{"compound": "LuIrBe", "space_group": "P63/mmc", "method": "r2SCAN meta-GGA", "average volume per atom [A^3/atom]": 17}
{"compound": "tetragonal MgPdIn", "space_group": "I4mm", "method": "r²SCAN+rVV10", "theoretical density [g cm⁻³]": 7.65, "E_compound − E_competing phases [meV per atom]": 8, "cohesive energy E_c [eV/atom]": 3.50, "electronic density of states at the Fermi level N(E_F) [per eV per atom]": 0.27}
{"compound": "orthorhombic CrTiO4", "space_group": "Cmmm", "method": "r²SCAN+U", "ΔH_f [eV/atom]": -2.6}
{"compound": "rhombohedral LaAcGa2O6", "space_group": "R32", "method": "HSE06 hybrid DFT", "calculated minimum direct band gap [eV]": 5.26}
{"compound": "trigonal CdScZrF9", "space_group": "P3m1", "method": "r2SCAN meta-GGA", "magnetic moment per atom [Bohr magnetons per atom]": 0.0}
{"compound": "rhombohedral CsKSrSn4", "space_group": "R3m", "method": "DFT (PBE)", "ΔH_f [eV/atom]": -0.4}
{"compound": "hexagonal CsZnSb", "space_group": "P63/mmc", "method": "HSEsol", "magnetic moment per atom [Bohr magnetons per atom]": 0.0}
{"compound": "double perovskite La2ZnRhO6", "method": "DFT (PBE)", "theoretical density [g cm⁻³]": 7.04, "E_compound − E_competing phases [meV per atom]": 3, "cohesive energy E_c [eV/atom]": 5.64, "electronic density of states at the Fermi level N(E_F) [per eV per atom]": 0.62}